{"formula": "Y₃Co₃In", "sg": "Cmcm", "case": "cadmium replacing indium, 1 in 6", "xc": "PET-OMat-S (machine-learned potential)", "substitution energy [eV]": 0.4}
{"formula": "As2O3", "case": "sheet", "xc": "r2SCAN", "ionization potential [eV]": 6.3}
{"formula": "Cd₄HgS₄Se", "sg": "Cm", "case": "(0 1 0) surface plane, 4.2 Å film", "xc": "HISS", "calculated band gap [eV]": 3.1}
{"formula": "A15 Cr₃Rh", "sg": "Pm3̄n", "case": "nickel replacing rhodium, 1 in 8", "xc": "rev-vdW-DF2", "density of states within about 0.4 eV of the Fermi level [states/eV per atom]": 1.431}
{"formula": "ordered Hf₀.₇₅Zr₀.₂₅Se₂", "sg": "R3̄m", "xc": "rev-vdW-DF2", "bulk modulus [GPa]": 33}
{"formula": "BaGa3Al", "sg": "I4mm", "xc": "r2SCAN", "formation energy [eV/atom]": -0.5}
{"formula": "Hf2Pd9Bi", "sg": "P4/mmm", "case": "neutral Pd vacancy (site 4 of 4), 24-atom cell", "xc": "HSE06", "density of states within about 0.4 eV of the Fermi level [states/eV per atom]": 0.294}
{"formula": "Rb₂Ba₂AsSb", "sg": "P4mm", "xc": "evGW0@r²SCAN", "calculated band gap [eV]": 1.5}
{"formula": "Ag₂CdGeS₄", "sg": "I4̄2m", "case": "(1 0 0) surface plane, 11.2 Å film", "xc": "HSE12", "ionization potential [eV]": 7.1}
{"formula": "Cu₂Sn₂AsP₂Sb", "sg": "C2", "xc": "PET-OMat-S (machine-learned potential)", "bulk modulus [GPa]": 62}
{"formula": "TiNi₃Zn₂", "sg": "P4/mmm", "case": "(1 1 0) surface plane, 3.8 Å film", "xc": "PBEsol", "calculated band gap [eV]": 0.0}
{"formula": "Fe₈Co₄Si₃Ge", "sg": "P4̄3m", "xc": "HSE06", "magnetic moment [μB/atom]": 1.7}
{"formula": "RhAg₇", "sg": "Fm3̄m", "xc": "PBEsol", "formation energy [eV/atom]": 0.1}
{"formula": "GaAl₂N₃", "sg": "C2/m", "case": "carbon replacing nitrogen (site 1 of 4), 1 in 18", "xc": "PBEsol", "substitution energy [eV]": 4.1}
{"formula": "ordered Hf₀.₅Zr₀.₅S₂", "sg": "C2/m", "xc": "rVV10", "calculated band gap [eV]": 0.9}
{"formula": "Hf₂TiMoN₂", "sg": "Amm2", "case": "(0 1 0) surface plane, 3.7 Å film", "xc": "r²SCAN+D3(BJ)-ATM+SOC", "density of states within about 0.2 eV of the Fermi level [states/eV per atom]": 0.935}
{"formula": "Ni₂HfGe₂", "sg": "P4/nmm", "xc": "SevenNet-0 (machine-learned potential)", "lowest optical phonon at the zone centre (negative if imaginary) [cm⁻¹]": 36.41}
{"formula": "Y₃Si₂", "sg": "P4/mbm", "xc": "mBEEF", "density of states within about 0.4 eV of the Fermi level [states/eV per atom]": 0.732}
{"formula": "Pd5HgSe", "sg": "P4/mmm", "case": "neutral Hg vacancy, 28-atom cell", "xc": "r²SCAN-L", "density of states within about 0.4 eV of the Fermi level [states/eV per atom]": 0.479}
{"formula": "ordered PbS₀.₈Se₀.₂", "sg": "I4/m", "case": "(1 0 0) surface plane, 9.4 Å film", "xc": "AM05", "ionization potential [eV]": 4.5}
{"formula": "Mg4Ag2Au4InHg", "sg": "P2/m", "xc": "PBEsol", "volume [Å³/atom]": 18}
{"formula": "Zn2SSe", "sg": "Cm", "xc": "HSE06", "calculated widest gap near the Fermi level [eV]": 2.673, "calculated gap between filled and empty levels [eV]": 2.673}
{"formula": "NbGa₅Se₉", "sg": "P1", "case": "middle pair", "xc": "MACE-MPA-0+D3(BJ) (machine-learned potential)", "interaction energy of the pair (negative for attraction) [eV]": 0.470}
{"formula": "RhAsSe", "sg": "P213", "xc": "r²SCAN+D3(BJ)+SOC", "volume [Å³/atom]": 17}
{"formula": "Nb₂W₂MoC₅", "sg": "P3m1", "case": "neutral antisite tungsten on the molybdenum sublattice, 40-atom cell", "xc": "v2-sregTM", "density of states within about 0.4 eV of the Fermi level [states/eV per atom]": 0.430}
{"formula": "La3Pd3Ge", "case": "(010) film, about 9 Å thick (on the ordered crystal's own axes)", "xc": "r2SCAN", "density of states within about 0.2 eV of the Fermi level [states/eV per atom]": 0.666}
{"formula": "β-ZnMoO₄", "case": "silicon replacing zinc, 1 in 4", "xc": "r2SCAN", "remark": "doubtful: two programs disagree under PBEsol", "largest spin moment on one atom [μB]": 0.504}
{"formula": "ZrCo₃B₂", "sg": "R3̄m", "case": "yttrium replacing zirconium (site 1 of 2), 1 in 6", "xc": "vdW-DF-cx", "density of states within about 0.4 eV of the Fermi level [states/eV per atom]": 0.601}
{"formula": "Sc₆Zr₃S₂O", "sg": "C2/m", "xc": "r²SCAN+D3(BJ)", "volume [Å³/atom]": 20}
{"formula": "Ca₃InO", "sg": "P6₃/mmc", "xc": "LDA", "remark": "doubtful: it includes the strain energy of another functional's geometry", "formation energy [eV/atom]": -1.7}
{"formula": "Ga₅Al₂PAs₆", "sg": "I4̄m2", "case": "antimony replacing arsenic (site 2 of 3), 1 in 12", "xc": "HSE06", "substitution energy [eV]": 0.7}
{"formula": "SnGa2O4", "sg": "Ama2", "case": "neutral He interstitial, 42-atom cell, from the pure elements", "xc": "PBEsol", "formation energy [eV]": 0.3}